crystal, symmetry, case, functional, result
keatite (silicon dioxide), -, "S substituting for O (S(O)) (site 1 of 3), 1 out of 24", HSE06, "a-axis length 7.503 Å; cell length c 9.098 Å; ⟨dNN⟩ (dopant site, 2-fold coordination) 2.103 Å; relative change in volume per atom 0.158 %"
cubic Mo2NbV, "Fm-3m, cubic", -, r2SCAN, a-axis length 6.282 Å; density 8.994 g cm⁻³; average nearest-neighbor distance ⟨dNN⟩ 2.720 Å; closest atom–atom distance 2.720 Å
rhombohedral La2NiO6Zn, "R-3, rhombohedral", -, r2SCAN, a-axis length 5.511 Å; cell length c 13.15 Å; density 7.171 g cm⁻³; average nearest-neighbor distance ⟨dNN⟩ 2.008 Å; closest atom–atom distance 1.882 Å
Ag3Cu2Al3, R3m, "Hg substituting for Al (next to 9 Al and 3 Cu), 1 in 12", r2SCAN, "a-axis length 2.866 Å; ⟨dNN⟩ (dopant site, 12-fold coordination) 2.820 Å; relative change in volume per atom 1.422 %"